Computed values

clean m-HfO<sub>2</sub>(-111), Hf atom (bonded to 4 I, and to 2 O of the surface) of intact adsorbed HfI4, coverage 0.76 per nm²
functional: r2SCAN ΔSCF on r2SCAN+rVV10 geometries
remark: its lab check passed, but had no case like this; less sure for a transition metal in a compound
XPS chemical shift of Hf 4f7/2 from the substrate component: 0.31 eV
Hf 4f7/2 XPS shift due to initial-state effects, measured from the substrate's own peak: 0.73 eV
Hf 4f7/2 core-level shift from the substrate line (final-state part only): -0.42 eV